titanium aluminum bismuth arsenide (Ti15Al6Bi2As) (Fmmm) | PET-MAD-S 1.6 (machine-learned potential) | volume 17.0 Å³ per atom
La4PtNi2Pd (Pmm2) | HSE06 | energy of formation -0.71 eV per atom
AgO8P3 (C2/m) | PBEsol (remark: without LO-TO splitting) | top optical phonon 1249 cm⁻¹
intermetallic MnAgCu2 (R-3m), at 5 GPa | r²SCAN | net moment 0.00 μB per atom
Ag8Al3Ga3 (Pm), Pm order with 29% unlike pairs | rMS-RPBEl (remark: doubtful: it includes the strain energy of another functional's geometry) | energy relative to the Pm order with 67% unlike pairs -3.139 meV/atom
AgK5O2Se (P4/mmm) | mBJ | theoretical band gap 3.26 eV
intermetallic TaNiGa (P-62m), -1% biaxial strain in the (0001) plane | r²SCAN | volume 14.0 Å³ per atom
RhNi3Cu3Al (R3m) | r²SCAN | energy of formation -0.08 eV per atom